Relaxed structures from a DFT study of these cases:
- a Ga vacancy with added H near the interface of amorphous SiO2 on β-Ga2O3(-201)
- a Ga vacancy near the interface of amorphous SiO2 on β-Ga2O3(-201)

They can include metastable forms and reference structures, such as a clean host or a free molecule. Learned potentials proposed many of the starting structures, and made any amorphous part.

A periodic cell (Ga59HO156Si33, charge -2), relaxed in r2SCAN:
249
Lattice="10.5862 0 0 0.3246 10.5813 0 0 0 27.0751" pbc="T T T"
Ga 4.106 6.825 0.327
Ga 7.998 0.569 0.369
Ga 10.274 2.865 0.645
Ga 1.773 4.74 0.681
O 9.791 1.081 0.806
O 3.526 5.137 0.813
O 5.84 7.163 0.885
O 8.053 9.369 0.872
O 8.988 6.546 1.049
O 1.443 3 1.086
O 2.07 0.316 1.199
O 10.781 8.872 1.241
Ga 6.383 8.826 1.349
O 6.935 1.632 1.369
O 4.122 2.346 1.447
O 6.301 4.454 1.418
O 3.029 7.993 1.359
O 9.062 3.861 1.513
O 5.128 10.094 1.482
O 0.831 5.98 1.631
Ga 4.571 4.057 2.195
Ga 9.046 8.424 2.246
Ga 0.166 0.046 2.273
Ga 5.323 1.186 2.328
Ga 7.448 3.223 2.284
Ga 6.593 6.077 2.307
Ga 2.487 2.063 2.393
Ga 1.481 7.526 2.434
Ga 3.542 9.581 2.423
Ga 9.696 5.444 2.531
O 7.226 7.962 2.958
O 9.532 10.024 3.226
O 0.799 1.504 3.274
O 5.079 5.651 3.336
O 1.728 9.295 3.315
O 3.501 0.71 3.446
O 5.79 2.847 3.424
O 2.99 3.652 3.355
O 7.961 5.265 3.409
O 10.066 7.263 3.391
O 6.389 0.046 3.572
O 8.559 2.233 3.577
O 4.583 8.489 3.627
O 0.16 4.332 3.651
O 2.355 6.489 3.729
Ga 8.042 0.577 4.145
Ga 10.237 2.652 4.18
Ga 1.859 4.786 4.204
Ga 4.072 6.836 4.265
Ga 6.227 9.002 4.27
Ga 5.585 3.078 5.243
Ga 1.568 9.412 5.236
Ga 3.423 0.883 5.312
Ga 7.771 5.205 5.274
Ga 9.924 7.318 5.272
O 5.108 1.39 5.825
O 7.3 3.51 5.784
O 9.479 5.62 5.811
O 1.038 7.745 5.784
O 0.047 0.04 5.94
O 6.573 6.421 5.903
O 8.701 8.497 5.945
O 3.249 9.783 5.853
O 7.891 0.702 6.003
O 2.25 2.119 6.009
O 10.086 2.798 6.022
O 4.431 4.271 6.008
O 1.667 4.887 6.037
O 3.827 7.015 6.074
O 6.027 9.185 6.058
Ga 0.686 1.557 7.049
Ga 2.893 3.655 7.046
Ga 2.081 6.656 7.021
Ga 9.38 10.031 6.996
Ga 6.09 0.332 7.085
Ga 8.288 2.456 7.054
Ga 10.492 4.534 7.075
Ga 5.076 5.82 7.11
Ga 7.16 7.882 7.115
Ga 4.273 8.733 7.228
O 9.491 1.214 8.035
O 3.26 5.392 8.019
O 5.502 7.499 8.042
O 7.616 9.658 8.033
O 6.772 1.841 8.133
O 1.093 3.297 8.084
O 8.934 3.95 8.104
O 0.546 6.069 8.056
O 2.659 8.158 8.113
O 10.43 8.936 8.137
O 4.857 10.356 8.102
O 6.136 4.648 8.195
O 8.268 6.76 8.244
O 1.7 0.467 8.251
O 3.917 2.597 8.285
Ga 9.944 7.271 8.778
Ga 1.496 9.383 8.83
Ga 3.362 0.95 8.923
Ga 5.59 3.044 8.923
Ga 7.756 5.128 8.95
Ga 3.143 5.524 9.837
Ga 9.319 1.337 9.897
Ga 7.412 9.817 9.881
Ga 0.903 3.461 9.971
O 4.868 5.808 10.308
O 9.159 10.225 10.29
O 7.172 8.066 10.443
O 0.396 1.785 10.494
O 2.596 3.882 10.498
O 10.099 7.45 10.557
O 3.139 1.112 10.728
O 7.485 4.87 10.737
O 1.377 9.463 10.661
O 5.971 0.277 10.844
O 5.469 3.072 10.773
O 10.25 4.593 10.761
Ga 5.471 7.458 10.827
O 4.261 8.81 10.83
O 2.185 6.597 11.007
O 8.274 2.212 11.257
H 7.777 8.045 11.278
Ga 10.195 9.149 11.54
Ga 5.784 4.793 11.733
Ga 10.756 6.198 11.746
Ga 1.451 0.726 11.837
Ga 2.634 8.439 11.82
Ga 3.562 2.742 11.875
Ga 8.742 4.14 11.917
Ga 6.398 1.767 11.971
Ga 4.641 10.412 12.003
O 6.007 6.542 12.443
O 8.65 8.652 12.395
O 10.362 0.168 12.573
O 4.116 4.391 12.681
Ga 2.915 5.743 12.69
O 2.894 10.082 12.711
O 4.73 1.546 12.783
O 1.91 2.333 12.812
O 9.057 5.856 12.831
O 0.735 7.902 12.813
Ga 9.085 1.376 12.906
O 1.211 5.165 12.952
O 6.84 3.676 13.142
O 3.515 7.372 13.145
O 5.634 9.337 13.247
O 9.659 3.078 13.302
O 7.444 0.716 13.365
Ga 7.446 9.441 13.44
Ga 0.833 3.52 13.695
Ga 5.302 7.576 13.824
Si 8.419 6.571 14.191
O 7.295 7.753 14.389
Si 0.567 7.883 14.446
Si 6.891 3.926 14.787
O 9.708 7.301 14.892
O 7.786 5.27 15.002
O 0.863 9.392 14.955
O 1.603 6.846 15.107
O 0.943 4.106 15.413
O 7.548 2.599 15.497
O 5.44 4.132 15.522
O 4.837 7.155 15.515
O 9.28 0.496 15.587
Si 1.503 5.495 15.996
Si 0.51 10.517 16.039
O 1.193 1.215 16.191
Si 8.08 1.333 16.335
O 3.068 5.3 16.349
O 3.368 2.803 16.466
Si 4.204 4.189 16.57
Si 4.854 7.992 16.835
O 6.882 0.366 16.872
O 3.897 9.332 16.87
Si 2.15 2.059 17.221
O 0.549 5.888 17.249
O 6.384 8.488 17.177
O 0.538 9.721 17.442
O 8.863 1.841 17.653
Si 6.756 9.826 17.982
O 4.744 4.514 18.096
O 4.289 7.144 18.119
O 2.956 1.053 18.18
O 1.317 2.997 18.272
O 8.044 4.252 18.258
Si 3.805 10.134 18.281
Si 10.704 6.303 18.724
Si 8.432 2.802 18.849
O 5.368 10.204 18.8
Si 4.912 5.908 18.927
O 9.104 6.519 18.921
Si 1.021 9.252 18.905
O 7.999 9.567 19.01
O 6.485 6.261 19.07
O 0.797 7.683 19.163
O 2.605 9.464 19.175
Si 7.885 5.525 19.252
O 7.099 2.22 19.584
Si 0.645 3.498 19.663
O 0.592 5.112 19.707
O 9.733 2.887 19.807
O 10.569 10.081 19.86
Si 9.013 9.79 20.256
O 4.258 5.86 20.412
O 7.913 4.929 20.758
O 1.422 3.09 21.007
O 8.117 0.438 21.122
Si 6.954 1.539 21.053
O 5.493 0.871 21.261
O 9.097 8.534 21.288
O 3.32 10.263 21.712
Si 4.378 5.56 22.002
Si 4.138 0.802 22.141
O 7.305 2.68 22.14
Si 7.282 4.298 22.106
O 3.523 2.276 22.158
O 5.718 4.682 22.245
Si 2.318 3.322 22.322
O 3.019 4.772 22.427
O 0.89 8.752 22.528
Si 9.823 8.616 22.74
Si 2.166 9.751 22.799
O 4.517 6.866 22.952
O 1.175 0.552 23.272
O 8.243 4.841 23.276
O 9.329 7.289 23.536
O 9.267 9.955 23.482
O 4.564 0.5 23.671
O 1.423 3.062 23.676
O 3.074 9.175 24.003
Si 8.276 6.197 24.157
O 6.747 6.654 24.255
Si 0.898 1.689 24.364
Si 5.232 7.179 24.405
Si 4.405 9.89 24.634
O 9.906 1.562 24.705
O 5.533 8.763 24.662
Si 8.986 0.2 24.873
O 7.668 0.677 25.64
O 8.725 5.819 25.638
O 4.292 6.667 25.594
O 1.656 1.411 25.782
O 9.933 9.662 25.883
O 4.078 10.489 26.098
O 0.264 7.211 26.28
O 1.812 9.367 26.293
Si 2.256 0.163 26.652
O 0.146 4.614 26.677
Si 0.391 8.759 26.675
Si 9.827 6.027 26.78

A periodic cell (Ga59HO156Si33, charge -2), relaxed in r2SCAN:
249
Lattice="10.5862 0 0 0.3246 10.5813 0 0 0 27.0751" pbc="T T T"
Ga 4.098 6.832 0.333
Ga 7.99 0.581 0.368
Ga 10.267 2.877 0.65
Ga 1.766 4.749 0.686
O 9.784 1.093 0.806
O 3.517 5.147 0.823
O 5.833 7.178 0.883
O 8.045 9.383 0.873
O 1.435 3.01 1.094
O 8.979 6.561 1.053
O 2.062 0.325 1.201
O 10.774 8.883 1.243
O 6.927 1.646 1.366
O 4.113 2.36 1.45
O 6.293 4.467 1.416
O 3.021 8.004 1.36
Ga 6.374 8.841 1.351
O 9.055 3.877 1.511
O 5.119 10.109 1.48
O 0.817 5.995 1.624
Ga 4.565 4.07 2.198
Ga 9.037 8.438 2.248
Ga 0.157 0.061 2.276
Ga 5.316 1.2 2.327
Ga 7.441 3.236 2.282
Ga 6.587 6.091 2.304
Ga 2.48 2.077 2.401
Ga 1.468 7.541 2.432
Ga 3.534 9.595 2.424
Ga 9.687 5.458 2.536
O 7.218 7.976 2.957
O 9.523 10.038 3.226
O 0.789 1.517 3.28
O 5.07 5.666 3.331
O 1.718 9.31 3.315
O 3.493 0.724 3.448
O 5.783 2.861 3.424
O 2.982 3.666 3.362
O 7.952 5.279 3.408
O 10.059 7.278 3.392
O 6.382 0.058 3.569
O 8.551 2.247 3.574
O 0.153 4.344 3.65
O 4.577 8.504 3.624
O 2.342 6.503 3.724
Ga 8.033 0.593 4.147
Ga 10.226 2.668 4.184
Ga 1.849 4.801 4.208
Ga 4.061 6.851 4.255
Ga 6.221 9.015 4.273
Ga 5.578 3.094 5.243
Ga 1.556 9.433 5.234
Ga 3.417 0.904 5.314
Ga 7.763 5.228 5.273
Ga 9.913 7.339 5.276
O 5.1 1.409 5.831
O 7.291 3.533 5.783
O 9.473 5.637 5.808
O 1.025 7.768 5.79
O 3.238 9.805 5.849
O 0.036 0.056 5.949
O 6.569 6.448 5.893
O 8.692 8.52 5.944
O 7.883 0.728 6.001
O 2.24 2.142 6.005
O 10.072 2.816 6.026
O 4.422 4.29 6.003
O 1.651 4.912 6.041
O 3.81 7.03 6.06
O 6.018 9.21 6.058
Ga 0.672 1.582 7.045
Ga 2.881 3.679 7.041
Ga 2.068 6.674 7.02
Ga 9.361 10.05 7.003
Ga 6.088 0.353 7.096
Ga 8.276 2.481 7.057
Ga 10.474 4.565 7.088
Ga 5.068 5.842 7.094
Ga 7.151 7.91 7.128
Ga 4.272 8.751 7.211
O 9.473 1.228 8.042
O 3.249 5.413 8.015
O 5.485 7.511 8.017
O 7.62 9.688 8.034
O 6.761 1.873 8.131
O 1.08 3.322 8.081
O 8.919 3.976 8.111
O 0.529 6.103 8.072
O 2.658 8.175 8.099
O 4.846 10.374 8.099
O 1.693 0.495 8.24
O 6.124 4.678 8.195
O 8.268 6.775 8.233
O 10.41 8.966 8.168
O 3.906 2.626 8.283
Ga 9.92 7.3 8.81
Ga 1.504 9.404 8.794
Ga 3.357 0.974 8.907
Ga 5.58 3.074 8.917
Ga 7.738 5.162 8.96
Ga 3.148 5.544 9.832
Ga 9.293 1.341 9.895
Ga 7.374 9.731 9.911
Ga 0.893 3.478 9.964
O 4.859 5.829 10.322
O 9.116 10.241 10.359
O 0.378 1.803 10.479
O 2.585 3.905 10.501
O 7.18 8.072 10.479
O 10.088 7.491 10.599
O 1.409 9.475 10.629
O 3.133 1.133 10.713
O 7.47 4.862 10.741
O 5.45 3.085 10.77
O 10.246 4.617 10.765
Ga 5.548 7.479 10.805
O 5.964 0.278 10.859
O 4.259 8.793 10.854
O 2.172 6.601 11.011
O 8.263 2.227 11.255
Ga 10.271 9.206 11.448
Ga 5.768 4.807 11.733
Ga 10.77 6.208 11.745
Ga 1.469 0.764 11.828
Ga 2.652 8.442 11.823
Ga 3.565 2.757 11.866
Ga 8.735 4.147 11.911
Ga 6.381 1.781 11.954
Ga 4.627 10.421 11.964
O 5.972 6.516 12.476
O 10.4 0.209 12.554
O 4.107 4.389 12.694
Ga 2.908 5.737 12.676
O 8.905 8.889 12.706
O 2.888 10.099 12.698
O 4.718 1.55 12.777
O 1.915 2.357 12.805
O 9.046 5.863 12.841
O 0.772 7.898 12.833
Ga 9.077 1.371 12.882
O 1.198 5.18 12.976
O 6.839 3.678 13.157
O 3.463 7.368 13.19
O 7.419 0.727 13.34
O 9.65 3.079 13.298
O 5.556 9.335 13.287
Ga 7.328 9.479 13.412
H 9.313 8.498 13.487
Ga 0.823 3.521 13.689
Ga 5.254 7.544 13.817
Si 8.405 6.525 14.212
O 7.319 7.75 14.326
Si 0.648 7.855 14.466
Si 6.893 3.901 14.798
O 9.721 7.336 14.836
O 7.794 5.248 15.045
O 0.905 9.37 14.971
O 1.622 6.807 15.168
O 0.961 4.069 15.42
O 7.562 2.574 15.501
O 5.451 4.11 15.546
O 4.868 7.118 15.526
O 9.301 0.47 15.594
Si 1.512 5.443 16.036
Si 0.532 10.497 16.051
O 1.214 1.191 16.207
Si 8.1 1.31 16.34
O 3.072 5.262 16.411
O 3.396 2.769 16.49
Si 4.223 4.159 16.603
Si 4.879 7.964 16.841
O 6.902 0.341 16.873
O 3.919 9.302 16.874
Si 2.173 2.03 17.238
O 6.411 8.462 17.174
O 0.525 5.834 17.265
O 0.552 9.696 17.452
O 8.877 1.824 17.658
Si 6.778 9.8 17.983
O 4.775 4.487 18.123
O 4.316 7.12 18.127
O 2.972 1.019 18.198
O 1.339 2.973 18.283
O 8.065 4.237 18.273
Si 3.825 10.1 18.289
Si 10.713 6.272 18.744
O 5.39 10.171 18.803
Si 8.448 2.783 18.858
Si 4.932 5.888 18.946
Si 1.039 9.223 18.913
O 9.118 6.499 18.955
O 8.023 9.543 19.009
O 6.504 6.244 19.095
O 0.819 7.652 19.158
O 2.624 9.428 19.18
Si 7.9 5.503 19.277
O 7.112 2.204 19.589
Si 0.664 3.47 19.675
O 0.612 5.084 19.726
O 9.751 2.861 19.814
O 10.587 10.05 19.87
Si 9.028 9.768 20.262
O 4.268 5.848 20.425
O 7.926 4.899 20.778
O 1.444 3.056 21.014
O 8.125 0.419 21.119
Si 6.96 1.521 21.056
O 5.495 0.858 21.255
O 9.104 8.516 21.296
O 3.318 10.256 21.72
Si 4.385 5.547 22.016
Si 4.147 0.785 22.149
Si 7.285 4.275 22.125
O 3.538 2.262 22.19
O 7.307 2.656 22.151
Si 2.328 3.305 22.335
O 5.723 4.665 22.257
O 3.024 4.758 22.432
O 0.889 8.743 22.543
Si 9.822 8.602 22.753
Si 2.167 9.742 22.811
O 4.519 6.854 22.964
O 1.18 0.543 23.286
O 8.242 4.821 23.297
O 9.326 7.274 23.544
O 9.258 9.942 23.487
O 4.59 0.466 23.668
O 1.419 3.057 23.679
O 3.08 9.162 24.008
Si 8.273 6.184 24.17
O 6.744 6.64 24.261
Si 0.89 1.686 24.369
Si 5.229 7.163 24.421
Si 4.409 9.878 24.645
O 9.895 1.56 24.692
O 5.528 8.744 24.699
Si 8.976 0.199 24.872
O 7.659 0.681 25.638
O 4.282 6.644 25.601
O 8.719 5.816 25.653
O 1.64 1.419 25.791
O 9.927 9.67 25.887
O 4.069 10.502 26.095
O 0.255 7.22 26.279
O 1.806 9.375 26.292
Si 2.247 0.171 26.655
O 0.145 4.621 26.679
Si 0.385 8.767 26.677
Si 9.825 6.035 26.791

A periodic cell (Ga59HO156Si33, charge -2), relaxed in r2SCAN:
249
Lattice="10.5862 0 0 0.3246 10.5813 0 0 0 27.0751" pbc="T T T"
Ga 4.103 6.83 0.33
Ga 7.995 0.574 0.371
Ga 10.272 2.868 0.647
Ga 1.77 4.743 0.682
O 9.79 1.084 0.807
O 3.522 5.143 0.814
O 5.837 7.17 0.885
O 8.05 9.376 0.877
O 8.983 6.548 1.05
O 1.441 3.003 1.089
O 2.065 0.32 1.202
O 10.777 8.873 1.245
O 6.932 1.639 1.37
O 6.297 4.459 1.419
O 3.026 7.999 1.362
Ga 6.379 8.833 1.354
O 4.118 2.353 1.454
O 9.061 3.865 1.514
O 5.126 10.102 1.485
O 0.825 5.984 1.629
Ga 4.568 4.065 2.199
Ga 0.164 0.053 2.277
Ga 5.321 1.193 2.331
Ga 7.446 3.229 2.286
Ga 6.591 6.083 2.306
Ga 9.042 8.432 2.252
Ga 2.484 2.071 2.401
Ga 1.473 7.534 2.431
Ga 3.54 9.588 2.426
Ga 9.693 5.449 2.532
O 7.223 7.968 2.96
O 9.53 10.031 3.23
O 0.795 1.511 3.28
O 5.072 5.66 3.331
O 1.725 9.302 3.318
O 3.499 0.717 3.45
O 5.789 2.853 3.427
O 2.984 3.663 3.36
O 7.958 5.269 3.407
O 10.063 7.269 3.393
O 6.39 0.05 3.573
O 8.556 2.239 3.58
O 4.584 8.498 3.628
O 0.156 4.337 3.655
O 2.345 6.498 3.728
Ga 8.04 0.583 4.152
Ga 10.232 2.659 4.186
Ga 1.852 4.796 4.21
Ga 4.063 6.846 4.257
Ga 6.229 9.007 4.275
Ga 5.594 3.076 5.248
Ga 1.567 9.414 5.239
Ga 3.434 0.885 5.316
Ga 7.772 5.216 5.271
Ga 9.921 7.327 5.276
O 5.115 1.393 5.836
O 7.304 3.523 5.789
O 9.483 5.625 5.808
O 1.032 7.752 5.797
O 0.048 0.04 5.949
O 6.575 6.435 5.889
O 8.703 8.51 5.946
O 3.249 9.788 5.854
O 7.898 0.715 6.007
O 2.256 2.12 6.011
O 10.087 2.8 6.031
O 4.433 4.274 6.001
O 1.663 4.898 6.046
O 3.809 7.017 6.064
O 6.032 9.201 6.061
Ga 0.69 1.553 7.044
Ga 2.899 3.66 7.037
Ga 2.074 6.665 7.036
Ga 9.373 10.035 7.007
Ga 6.101 0.337 7.11
Ga 8.293 2.465 7.06
Ga 10.487 4.551 7.084
Ga 5.076 5.832 7.082
Ga 7.152 7.907 7.127
Ga 4.269 8.74 7.225
O 9.493 1.208 8.045
O 3.268 5.397 8.02
O 5.488 7.497 8.011
O 7.633 9.673 8.05
O 6.775 1.863 8.127
O 1.101 3.302 8.073
O 8.932 3.966 8.111
O 0.535 6.088 8.08
O 2.657 8.167 8.117
O 4.853 10.361 8.1
O 6.12 4.664 8.197
O 8.275 6.768 8.213
O 10.425 8.957 8.172
O 1.7 0.473 8.261
O 3.919 2.609 8.291
Ga 9.92 7.298 8.799
Ga 3.369 0.955 8.919
Ga 5.596 3.051 8.924
Ga 7.737 5.159 8.928
Ga 1.504 9.388 8.85
Ga 3.229 5.504 9.835
Ga 9.338 1.278 9.899
Ga 0.949 3.432 9.942
Ga 7.407 9.704 9.942
O 4.916 5.827 10.358
O 9.148 10.197 10.384
O 0.407 1.784 10.486
O 2.623 3.886 10.502
O 7.197 8.024 10.467
O 10.068 7.435 10.598
O 3.145 1.127 10.724
O 10.318 4.608 10.75
O 7.525 4.893 10.731
O 1.381 9.448 10.685
O 5.982 0.288 10.829
O 5.492 3.096 10.777
Ga 5.553 7.494 10.856
O 4.268 8.807 10.858
O 2.248 6.592 10.984
O 8.305 2.22 11.219
Ga 0.436 6.21 11.567
Ga 10.212 9.154 11.599
Ga 1.482 0.752 11.847
Ga 8.796 4.061 11.787
Ga 5.809 4.805 11.77
Ga 3.581 2.753 11.879
Ga 2.666 8.477 11.858
Ga 6.401 1.771 11.958
Ga 4.673 10.42 11.98
H 8.402 6.592 12.062
O 6.028 6.528 12.516
O 10.416 0.238 12.593
O 4.126 4.391 12.707
O 8.808 6.017 12.748
O 2.927 10.119 12.73
O 4.734 1.555 12.777
O 1.923 2.368 12.809
Ga 2.962 5.757 12.76
O 0.821 7.864 12.801
O 8.956 8.726 12.825
Ga 9.099 1.394 12.909
O 1.223 5.197 12.945
O 6.827 3.665 13.142
O 3.537 7.395 13.167
O 5.671 9.349 13.241
O 7.443 0.76 13.319
O 9.654 3.144 13.259
Ga 7.476 9.461 13.405
Ga 0.841 3.544 13.681
Ga 5.317 7.602 13.855
Si 8.349 6.619 14.299
Si 0.552 7.843 14.423
O 7.267 7.798 14.492
Si 6.878 3.906 14.782
O 9.754 7.129 14.918
O 0.799 9.355 14.946
O 7.791 5.246 15.008
O 1.627 6.852 15.111
O 0.927 4.121 15.397
O 7.546 2.586 15.494
O 5.436 4.117 15.531
O 4.818 7.154 15.532
O 9.257 0.488 15.589
Si 1.501 5.502 15.996
Si 0.484 10.493 16.029
O 1.173 1.192 16.178
Si 8.063 1.321 16.343
O 3.065 5.281 16.339
O 3.348 2.784 16.46
Si 4.192 4.166 16.573
O 6.859 0.361 16.88
Si 4.831 7.984 16.855
O 3.875 9.323 16.886
Si 2.124 2.044 17.211
O 6.357 8.481 17.209
O 0.559 5.886 17.257
O 0.528 9.703 17.437
O 8.846 1.826 17.661
Si 6.731 9.827 17.997
O 4.723 4.492 18.101
O 4.262 7.125 18.129
O 2.923 1.046 18.184
O 1.289 2.989 18.256
O 8.034 4.238 18.26
Si 3.781 10.131 18.293
Si 10.691 6.296 18.726
O 5.344 10.213 18.811
Si 8.419 2.789 18.857
Si 4.895 5.888 18.93
O 9.088 6.508 18.909
Si 1.002 9.244 18.906
O 7.976 9.57 19.023
O 6.469 6.242 19.06
Si 7.872 5.514 19.249
O 0.775 7.678 19.174
O 2.584 9.457 19.186
O 7.086 2.212 19.593
Si 0.631 3.487 19.657
O 0.572 5.101 19.707
O 9.721 2.874 19.813
O 10.55 10.081 19.853
Si 9 9.789 20.262
O 4.251 5.842 20.418
O 7.9 4.926 20.759
O 1.419 3.083 20.997
O 8.114 0.438 21.132
Si 6.947 1.534 21.064
O 5.491 0.859 21.275
O 9.089 8.532 21.291
O 3.315 10.255 21.716
Si 4.37 5.551 22.009
Si 4.13 0.797 22.146
O 3.517 2.272 22.147
O 7.3 2.678 22.147
Si 7.274 4.295 22.11
Si 2.31 3.315 22.316
O 5.71 4.675 22.255
O 3.01 4.765 22.431
O 0.883 8.747 22.527
Si 9.817 8.613 22.743
Si 2.16 9.744 22.802
O 4.509 6.861 22.954
O 1.169 0.546 23.272
O 8.239 4.84 23.276
O 9.324 7.286 23.538
O 9.261 9.951 23.486
O 4.543 0.505 23.681
O 1.414 3.054 23.668
O 3.066 9.168 24.006
Si 8.271 6.195 24.16
O 6.742 6.652 24.256
Si 0.894 1.683 24.364
Si 5.227 7.179 24.404
Si 4.396 9.887 24.637
O 9.903 1.557 24.707
O 5.529 8.765 24.652
Si 8.979 0.198 24.876
O 7.662 0.679 25.642
O 8.72 5.816 25.64
O 4.287 6.673 25.596
O 1.657 1.411 25.78
O 9.921 9.659 25.888
O 4.072 10.479 26.105
O 0.258 7.212 26.28
O 1.802 9.371 26.295
Si 2.25 0.163 26.656
O 0.143 4.614 26.678
Si 0.383 8.759 26.678
Si 9.822 6.027 26.783
